DFT results

According to PBEsol, a thin (111)-oriented layer of LiZn (~14 Å thick, outermost Zn replaced by Al) has a density of states within about 0.2 eV of the Fermi level of 0.338 states/eV per atom. At the PBE level, FeNi2 [I4/mmm] shows a density of states within about 0.2 eV of the Fermi level of 0.822 states/eV per atom, a mean Fermi velocity of 3.660 10⁵ m/s, a spin polarisation near the Fermi level of -58.84 % and a largest spin moment on one atom of 2.645 μB. According to r2SCAN, IrInBi [F-43m, No. 216] has a density of states within about 0.2 eV of the Fermi level of 0.449 states/eV per atom and a mean Fermi velocity of 7.194 10⁵ m/s. At the r2SCAN level, a (11-20) slab of AlB2-type magnesium diboride [P6/mmm, No. 191] (film thickness 7.7 Å) shows a density of states within about 0.2 eV of the Fermi level of 0.311 states/eV per atom.